First-principles data

| Crystal | Space group | Case | Functional | Remark | Result |
|---|---|---|---|---|---|
| trigonal ordered In0.5Ga0.5Se | #156 | 2D form, 1 layer thick | r2SCAN+D3(BJ) | - | hole mass (harmonic mean over directions) 3.509 m_e |
| monoclinic Sc4N2O3 | #12 | - | PBEsol | doubtful | hole mass (harmonic mean over directions) 3.257 m_e |
| rhombohedral SnGe3Se3Te | #160 | - | PBEsol | doubtful: the gap is so narrow that the bands may be inverted | hole mass (harmonic mean over directions) 0.203 m_e |
| monoclinic Ge8S3Se3Te2 | #8 | - | LDA | doubtful | hole mass (harmonic mean over directions) 2.063 m_e |
| orthorhombic Cs2AgAs | #63 | - | optB88-vdW | - | hole mass (harmonic mean over directions) 1.124 m_e |
| Cu2CoIrS4 | Pm | - | r²SCAN | doubtful | hole mass (harmonic mean over directions) 1.304 m_e |
| monoclinic Cd6SSe4Te | #5 | - | PBEsol | - | hole mass (harmonic mean over directions) 0.172 m_e; shear modulus (Hill average) 15.42 GPa; Young's modulus (Hill average) 42.04 GPa; Poisson's ratio (Hill average) 0.363; longitudinal speed of sound in a polycrystal 3.581 km/s |
| hexagonal CsRbNaAs | #186 | - | HSEsol | doubtful | hole mass (harmonic mean over directions) 0.989 m_e |
| triclinic BiSb7O14 | #1 | - | PBEsol | doubtful | hole mass (harmonic mean over directions) 1.792 m_e |
| SiGeC2 | Pmn21 | - | HSE06 | - | hole mass (harmonic mean over directions) 0.595 m_e; energy of mixing from SiC and GeC in the P42/mnm structure 17.66 meV/atom |
| orthorhombic Ac2Cd2AsPO2 | #74 | - | r²SCAN | - | hole mass (harmonic mean over directions) 0.349 m_e; energy of mixing from AcCdPO and AcCdAsO in the P4/nmm structure 1.442 meV/atom |
| monoclinic HfZrCl4Br4 | #3 | - | BEEF-vdW | doubtful | hole mass (harmonic mean over directions) 3.630 m_e |
| NiV2F12 | P-1 | sheet, 2 layers | rVV10 | doubtful | hole mass (harmonic mean over directions) 8.056 m_e |
| orthorhombic MgTa2Se4 | #58 | - | r²SCAN | - | hole mass (harmonic mean over directions) 0.620 m_e; shear modulus (Hill average) 51.34 GPa; Young's modulus (Hill average) 127.6 GPa; Poisson's ratio (Hill average) 0.242; longitudinal speed of sound in a polycrystal 4.309 km/s; transverse speed of sound in a polycrystal 2.512 km/s |
| tetragonal FrInO2 | #122 | - | MS-PBEl | - | hole mass (harmonic mean over directions) 2.320 m_e |
| tetragonal SrPbSn2O6 | #121 | - | HLE17 | - | hole mass (harmonic mean over directions) 1.755 m_e |